When a substitutional Ag impurity at the C site (AgC) in 3C-SiC in F-43m, no. 216 (charge +3, no free-carrier scattering, 1e20 defects/cm³) is calculated with HSE06 (partly with r2SCAN force constants) + T-matrix and Boltzmann transport (remark: the same calculation in r2SCAN missed its lab check on dopants that give free carriers; from a small supercell, whose images affect the defect strongly), the lattice thermal conductivity κL at 300 K in the mass-only approximation for defect scattering is 206 W/m·K.